DFT results

formula & symmetry & theory & result \\
\hline
cubic CsHgCl3 & Pm-3m & LDA & Voigt-Reuss-Hill Poisson ratio ν_VRH 0.336; longitudinal wave velocity of the polycrystalline aggregate 3.497 km s⁻¹; transverse elastic wave velocity in the polycrystal 1.738 km s⁻¹; θD from elastic constants 190.1 K \\
Ba2HfGeO6 & P4/mmm, tetragonal & HSE & ρ_calc 7.915 g/cc; mean nearest-neighbour (NN) spacing 2.133 Å; cell parameter a 5.634 Å; cell length c 4.110 Å; average nearest-neighbor distance at the 6-coordinate Hf site 2.070 Å \\